Simulation summary

| Crystal | System | Functional | Remark | Result |
|---|---|---|---|---|
| bare Rh(111) slab | Co atom (bonded to 3 C and Co, and to Rh of the surface) of intact adsorbed dicobalt hexacarbonyl tert-butylacetylene, coverage = 1.01/nm2 | RPBE ΔSCF on r2SCAN+rVV10 geometries | not checked against measurements; partly dissociated, with a bond stretched by over 18%; at best metastable, as a reacted form is lower; less sure for a transition metal in a compound | core-level Co 2p3/2 binding-energy shift (relative to Co bonded to 5 C and Co in gaseous CCTBA, after adding the adsorbate-free surface's work function) -3.01 eV |
| reaction Al(EtCp)Cl2* → Al(EtCp)Cl* + Cl* on Al-terminated NiAl(100) | - | optB88-vdW//rev-vdW-DF2 | this method puts whole depositions too far uphill; an adsorbate's ring lies on the surface, and has nearly left its metal | ΔE of reaction with adsorbates at infinite separation -0.18 eV |
| F-exchanged α-quartz SiO₂(0001) (9.7 geminal silanols per nm², 6.3 OH→F exchanges per nm²) | one impact of a neutral 50 eV Ar atom, incident along the normal, aimed at a point 0.1 Å from the highest Si atom, on a line that passes 1.10 Å from F 0.1 Å above the top and 1.50 Å from O 0.4 Å below the top, slab at 0 K | RPBE on r2SCAN geometries | not checked against measurements; one trajectory, not a mean | energy of the relaxed post-impact slab and all outgoing species at rest, relative to the initial slab plus the isolated projectile 6.99 eV |
| AbbA-BccB-CaaC-AbbA-stacked 4-layer InSe | registry given bottom first, anions in caps | rev-vdW-DF2 | not checked against measurements; sensitive to the choice of valence shells | Eb per interface 15.87 meV Å⁻² |
| intermediate (IM) formed from MoOCl₃ and SiF₂ en route to the insertion product MoO(SiClF₂)Cl₂ in the gas phase | doublet, with both the old and the new bonds | ωB97X-D3(BJ) | - | r(Mo–Cl) of the scissile bond 2.60 Å; Mayer bond order of the reaction's scissile Mo–Cl bond 0.46; d(Mo–Si) for the bond formed by the reaction 2.45 Å; Mo-Si Mayer bond order (bond formed by the reaction) 0.94; d(Si–Cl) for the bond formed by the reaction 2.14 Å; Si-Cl Mayer bond order (bond formed by the reaction) 0.89 |
| bimolecular gas-phase exchange Ti(CH₃)Cl₃ + SiH₂Cl₂ → TiHCl₃ + SiHCl₂CH₃ | - | PW6B95-D3(BJ)//ωB97X-D3(BJ) | not checked against measurements | H(TS) − H(separated reactants) at 298 K on the singlet (S = 0) surface 87.1 kJ/mol |
| a single B adatom on Au(100) | - | r2SCAN+rVV10 | not checked against measurements | energy of adsorption from the free atom (negative for stable adsorption) -5.483 eV |
| gaseous Ru(CO)(tBu-dad) | name: carbonyl(1,4-di-tert-butyl-1,4-diazabutadiene)ruthenium | ωB97M-V//ωB97X-D3(BJ) | - | Ru 4d component of the MO hosting the attached electron after geometry relaxation of the anion 67 %; N 2p component of the MO hosting the attached electron after geometry relaxation of the anion 11 %; Ru 5s component of the MO hosting the attached electron after geometry relaxation of the anion 9 %; C 2p component of the MO hosting the attached electron after geometry relaxation of the anion 8 %; RMS radius of the excess-electron orbital in the relaxed anion 1.6 Å |